DFT results

r2SCAN+U gives gamma-Cu2V2O7 a total magnetic moment per atom of 0.0 μB/atom.
r2SCAN+rVV10 gives Hf2Hg (space group I4/mmm) a total magnetic moment per atom of 0.0 μB/atom.
DFT-HSE06 predicts that Bi2O3 (space group Pccn) has a total magnetic moment per atom of 0.0 μB/atom.
r2SCAN+rVV10 predicts that PbAl2Br8 (space group C2/m, #12) has a total magnetic moment per atom of 0.0 μB/atom.
r2SCANh predicts that wollastonite-1A (CaSiO3) has a total magnetic moment per atom of 0.0 μB/atom.
vdW-DF-cx gives InSbTe4 (space group C2/m) a total magnetic moment per atom of 0.0 μB/atom.
optB86b-vdW predicts that BaIrSi (space group P4/nmm, #129) has a total magnetic moment per atom of 0.0 μB/atom.
r2SCAN+rVV10 gives CaTe3O8 (space group P42/m) a total magnetic moment per atom of 0.0 μB/atom.
r2SCAN+rVV10 gives Cs2AgNdBr6 (space group Fm-3m, #225) (remark: 4f moments left out) a total magnetic moment per atom of 0.0 μB/atom.
DFT-r2SCAN gives Co4Be3B (space group P4/mmm) (remark: the magnetic order is undecided) a total magnetic moment per atom of 0.0 μB/atom.
r2SCAN+U gives YMg30NiO32 (space group P4/mmm, #123) (remark: the magnetic order is undecided) a total magnetic moment per atom of 0.0 μB/atom.
DFT-r2SCAN gives HfZnAl2 (space group P4/mmm, #123) a total magnetic moment per atom of 0.0 μB/atom.
r2SCAN+rVV10 gives BaYAgSe3 (space group Cmcm, #63) a total magnetic moment per atom of 0.0 μB/atom.
DFT-r2SCAN predicts that SrRh2B2 (space group I4/mmm, #139) has a total magnetic moment per atom of 0.0 μB/atom.
r2SCAN+rVV10 gives Ba2NdAlO5 (space group P2_1, #4) (remark: 4f moments left out) a total magnetic moment per atom of 0.0 μB/atom.
DFT-r2SCAN gives SmTi4N6 (space group Cmcm) (remark: 4f moments left out) a total magnetic moment per atom of 0.0 μB/atom.